First-principles data

- layered hexagonal (held flat) GaN, clamped to the wurtzite phase's (0001) plane at +1% biaxial strain: HSE06 on r2SCAN+rVV10 geometries (remark: not checked against measurements) relative energy with respect to the wurtzite film 536.4 meV per formula unit
- planar-constrained hexagonal h-AlN with 8.33% of the cations replaced by La, epitaxially strained to the (0001) plane of the wurtzite phase at -1% biaxial strain, single Al<sub>44</sub>La<sub>4</sub>N<sub>48</sub> SQS: r2SCAN+rVV10 (remark: not checked against measurements) relative energy with respect to the wurtzite film 504.3 meV per formula unit
- planar-constrained hexagonal h-GaN with 33.3% of the cations replaced by In, epitaxially strained to the (0001) plane of the wurtzite phase at -2% biaxial strain, single Ga<sub>32</sub>In<sub>16</sub>N<sub>48</sub> SQS: PBEsol (remark: not checked against measurements) relative energy with respect to the wurtzite film 578.0 meV per formula unit
- planar-constrained hexagonal h-Al<sub>0.75</sub>Sc<sub>0.25</sub>N with 8.33% of the cations replaced by La, epitaxially strained to the (0001) plane of the wurtzite phase at +2% biaxial strain, single Al<sub>32</sub>Sc<sub>12</sub>La<sub>4</sub>N<sub>48</sub> SQS: r²SCAN (remark: not checked against measurements) relative energy with respect to the wurtzite film 232.8 meV per formula unit
- planar-constrained hexagonal h-Al<sub>0.75</sub>Sc<sub>0.25</sub>N with 16.7% of the cations replaced by Ga, epitaxially strained to the (0001) plane of the wurtzite phase at -1% biaxial strain, single Al<sub>28</sub>Sc<sub>12</sub>Ga<sub>8</sub>N<sub>48</sub> SQS: r²SCAN (remark: not checked against measurements) relative energy with respect to the wurtzite film 410.0 meV per formula unit
- layered hexagonal (held flat) GaN with Y on 16.7% of the cation sites, clamped to the wurtzite phase's (0001) plane at -1% biaxial strain, one quasi-random Ga40Y8N48 cell: r2SCAN+rVV10 (remark: not checked against measurements) relative energy with respect to the wurtzite film 491.2 meV per formula unit
- layered hexagonal (held flat) GaN with Y on 33.3% of the cation sites, clamped to the wurtzite phase's (0001) plane at +1% biaxial strain, one quasi-random Ga32Y16N48 cell: PBEsol (remark: not checked against measurements) relative energy with respect to the wurtzite film 268.1 meV per formula unit
- planar-constrained hexagonal h-GaN with 16.7% of the cations replaced by B, epitaxially strained to the (0001) plane of the wurtzite phase at -2% biaxial strain, single Ga<sub>40</sub>B<sub>8</sub>N<sub>48</sub> SQS: LDA (remark: not checked against measurements) relative energy with respect to the wurtzite film 481.2 meV per formula unit
- planar-constrained hexagonal h-Al<sub>0.67</sub>Sc<sub>0.33</sub>N with 16.7% of the cations replaced by Ga, epitaxially strained to the (0001) plane of the wurtzite phase at -2% biaxial strain, single Al<sub>24</sub>Sc<sub>16</sub>Ga<sub>8</sub>N<sub>48</sub> SQS: LDA (remark: not checked against measurements) relative energy with respect to the wurtzite film 373.5 meV per formula unit
- planar-constrained hexagonal h-Al<sub>0.75</sub>Sc<sub>0.25</sub>N with 16.7% of the cations replaced by La, epitaxially strained to the (0001) plane of the wurtzite phase at +2% biaxial strain, single Al<sub>28</sub>Sc<sub>12</sub>La<sub>8</sub>N<sub>48</sub> SQS: LDA (remark: not checked against measurements) relative energy with respect to the wurtzite film 183.9 meV per formula unit
- layered hexagonal (held flat) AlN with B on 4.17% of the cation sites, clamped to the wurtzite phase's (0001) plane at -1% biaxial strain, one quasi-random Al46B2N48 cell: LDA (remark: not checked against measurements) relative energy with respect to the wurtzite film 479.1 meV per formula unit
- planar-constrained hexagonal h-GaN with 16.7% of the cations replaced by La, epitaxially strained to the (0001) plane of the wurtzite phase at +1% biaxial strain, single Ga<sub>40</sub>La<sub>8</sub>N<sub>48</sub> SQS: HSE06 on r2SCAN+rVV10 geometries (remark: not checked against measurements) relative energy with respect to the wurtzite film 421.0 meV per formula unit
- planar-constrained hexagonal h-GaN with 8.33% of the cations replaced by B, epitaxially strained to the (0001) plane of the wurtzite phase at +2% biaxial strain, single Ga<sub>44</sub>B<sub>4</sub>N<sub>48</sub> SQS: HSE06 on r2SCAN+rVV10 geometries (remark: not checked against measurements) relative energy with respect to the wurtzite film 414.6 meV per formula unit
- layered hexagonal (held flat) AlN with Mg on 25% of the cation sites and Ta on 12.5% of the cation sites, clamped to the wurtzite phase's (0001) plane at +3% biaxial strain, one quasi-random Al30Mg12Ta6N48 cell: r²SCAN (remark: not checked against measurements) relative energy with respect to the wurtzite film 60.3 meV per formula unit
- planar-constrained hexagonal h-ZnO with 16.7% of the cations replaced by Mg, epitaxially strained to the (0001) plane of the wurtzite phase at +3% biaxial strain, single Zn<sub>40</sub>Mg<sub>8</sub>O<sub>48</sub> SQS: PBEsol (remark: not checked against measurements) relative energy with respect to the wurtzite film 91.4 meV per formula unit
- planar-constrained hexagonal h-Al<sub>0.67</sub>Sc<sub>0.33</sub>N with 8.33% of the cations replaced by Y, epitaxially strained to the (0001) plane of the wurtzite phase at -1% biaxial strain, single Al<sub>28</sub>Sc<sub>16</sub>Y<sub>4</sub>N<sub>48</sub> SQS: HSE06 on r2SCAN+rVV10 geometries (remark: not checked against measurements) relative energy with respect to the wurtzite film 284.2 meV per formula unit
- planar-constrained hexagonal h-AlN with 16.7% of the cations replaced by Lu, epitaxially strained to the (0001) plane of the wurtzite phase at +2% biaxial strain, single Al<sub>40</sub>Lu<sub>8</sub>N<sub>48</sub> SQS: HSE06 on r2SCAN+rVV10 geometries (remark: not checked against measurements) relative energy with respect to the wurtzite film 258.6 meV per formula unit
- planar-constrained hexagonal h-GaN with 16.7% of the cations replaced by Gd, epitaxially strained to the (0001) plane of the wurtzite phase at -1% biaxial strain, single Ga<sub>40</sub>Gd<sub>8</sub>N<sub>48</sub> SQS: PBEsol (remark: not checked against measurements) relative energy with respect to the wurtzite film 473.0 meV per formula unit
- planar-constrained hexagonal h-AlN with 16.7% of the cations replaced by Gd, epitaxially strained to the (0001) plane of the wurtzite phase at +3% biaxial strain, single Al<sub>40</sub>Gd<sub>8</sub>N<sub>48</sub> SQS: r2SCAN+rVV10 (remark: not checked against measurements) relative energy with respect to the wurtzite film 256.8 meV per formula unit
- layered hexagonal (held flat) GaN with La on 8.33% of the cation sites, clamped to the wurtzite phase's (0001) plane at +2% biaxial strain, one quasi-random Ga44La4N48 cell: HSE06 on r2SCAN+rVV10 geometries (remark: not checked against measurements) relative energy with respect to the wurtzite film 433.6 meV per formula unit
- layered hexagonal AlN co-doped with 8.33 cat% Ca and 8.33 cat% Si, held flat, epitaxially strained to the (0001) plane of the wurtzite phase at +2% biaxial strain, single Al<sub>40</sub>Ca<sub>4</sub>Si<sub>4</sub>N<sub>48</sub> SQS: PBEsol (remark: not checked against measurements) relative energy with respect to the wurtzite film 276.8 meV per formula unit
- planar-constrained hexagonal h-AlN with 33.3% of the cations replaced by Lu, epitaxially strained to the (0001) plane of the wurtzite phase at +3% biaxial strain, single Al<sub>32</sub>Lu<sub>16</sub>N<sub>48</sub> SQS: PBEsol (remark: not checked against measurements) relative energy with respect to the wurtzite film 122.3 meV per formula unit
- planar-constrained hexagonal h-GaN with 50% of the cations replaced by Sc, epitaxially strained to the (0001) plane of the wurtzite phase at +1% biaxial strain, single Ga<sub>24</sub>Sc<sub>24</sub>N<sub>48</sub> SQS: r2SCAN+rVV10 (remark: not checked against measurements) relative energy with respect to the wurtzite film 127.1 meV per formula unit
- layered hexagonal (held flat) AlN with Zn on 8.33% of the cation sites and Si on 8.33% of the cation sites, clamped to the wurtzite phase's (0001) plane at -1% biaxial strain, one quasi-random Al40Zn4Si4N48 cell: HSE06 on r2SCAN+rVV10 geometries (remark: not checked against measurements) relative energy with respect to the wurtzite film 529.8 meV per formula unit